## NbWO4 (Cm)
PBE+D3(BJ) results
heat of formation: -2.09 eV/atom

## ordered Sn0.5Ge0.5 (F-43m, no. 216), (110) facet, H-capped slab of thickness 4.3 Å
r²SCAN results
conduction band minimum below the vacuum level: 3.22 eV

## Ti2Ni2AlSb (R3m), neutral Ni-on-Ti antisite (site 2 of 2), 24-atom cell
PBEsol results
avg. 1NN radial relaxation around the defect (+ outward, − inward): -0.011 Å
greatest distance moved by any host atom: 0.065 Å

## Co2Pd (Immm, no. 71), Ni dopant on a Co site, 25% Ni-doped
PBEsol results
density of states within about 0.4 eV of the Fermi energy: 1.014 states/eV per atom
spin polarization near the Fermi level: -69.31 %
M_tot per cell: 6.816 μ_B
maximum local spin moment: 1.926 μ_B

## bcc iron, (111) facet, thickness t = 4.9 Å
PBEsol results
remark: doubtful: it includes the strain energy of another functional's geometry
surface energy: 3.09 J m⁻²
experiment: Fe (Im-3m): mean surface energy = 2.17 J/m²

## ZrCo2 (Fd-3m, no. 227), neutral Co vacancy defect, calculated in a cell of 24 atoms
LDA results
density of states within about 0.4 eV of the Fermi energy: 1.268 states/eV per atom

## ordered In0.5Al0.5N (P3m1, no. 156), neutral In vacancy defect (site 3 of 3), calculated in a cell of 36 atoms
PBE+D3(BJ) results
remark: doubtful: the moment doesn't fit the electron count, so bands are partly filled on this k-mesh
M_tot per cell: 2.612 μ_B
maximum local spin moment: 0.465 μ_B

## NiIn2 (I4/mcm, no. 140), (101) facet, thickness t = 4.2 Å
r²SCAN results
work function: 4.16 eV

## CrOCl (chromium(III) oxychloride), Se dopant on a Cl site in a sheet, 12.5% Se-doped
PBE+U results
remark: doubtful
VBM depth below vacuum: 6.23 eV

## In2GaSbAs2 (P3m1), Hg substituting for Ga (next to 3 As and 1 Sb), 1 in 6
r²SCAN results
energy of substitution: 0.85 eV

## In2S3 (indium sulfide) (R-3c, no. 167), Hg dopant on an In site, 1-in-12 replacement
PBEsol results
energy of substitution: 2.34 eV

## SnGeSeTe (R3m, no. 160)
LDA results
heat of formation: -0.22 eV/atom

## PbSiC2 (P3m1, no. 156), (11-20) facet, thickness t = 5.1 Å
HSE06 results
VBM depth below vacuum: 4.96 eV

## KBa4Sb3O (Fmmm, no. 69), La dopant on a Ba site, 1-in-16 replacement
PBE results
unit-cell parameter a: 12.64 Å
unit cell dimension b: 12.63 Å
unit cell dimension c: 16.50 Å
average nearest-neighbor distance at the doped site: 2.162 Å
volumetric strain based on volume per atom: -1.357 %

## C40 TaSi2 (P6422), (0001) surface, 10.9 Å film
r²SCAN results
density of states within about 0.2 eV of the Fermi energy: 0.661 states/eV per atom

## GeSc2Se2Te2 (Imm2, no. 44), (100) facet, thickness t = 5.6 Å
SevenNet-0 (machine-learned potential) results
surface energy: 0.08 J m⁻²